Calculated properties

HSE06 run on cubic Y₂O₃ in No. 206, Cu on the Y site, charge 0, spin 1, on the Y site with 6 O at a mean 2.28 Å, about S6 symmetry, nucleus: O with 1 Cu at 2.13 Å and 3 Y at 2.28 to 2.32 Å, 2.13 Å from the atom with the most spin, mean of 6 alike finished: principal component of A(¹⁷O) with the smallest absolute value = -8.43 MHz, intermediate-magnitude principal value of the ¹⁷O hyperfine tensor = -8.64 MHz, oxygen-17 hyperfine interaction tensor eigenvalue farthest from zero = -49.7 MHz, A_iso^core(¹⁷O) = 11.3 MHz